Simulation summary

In the lab, HfSiO4 (zircon type (hafnon), I41/amd) shows a density of 6.97 g/cm³ (synthetic). With r²SCAN, we obtain for HfSiO<sub>4</sub> (hafnium silicate) (P4/nbm) a mass per unit volume of 7.792 g cm⁻³, a mean nearest-neighbor separation of 1.749 Å, a cell length a of 5.064 Å, a c-axis lattice parameter of 4.498 Å and an average of the 6 shortest interatomic distances from the Hf site of 2.196 Å.